{"compound": "β-Si3N4", "space_group": "P63/m, No. 176", "system": "Cr replacing Si, charge q = 0, 2S = 2", "method": "HSE06 (partly with r²SCAN force constants) + T-matrix", "remark": "not checked against measurements; leaves out scattering by the defect's spin or reorientation; this method makes the pure crystal's conductivity far too high", "resonance frequency for phonon scattering [THz]": 5.3}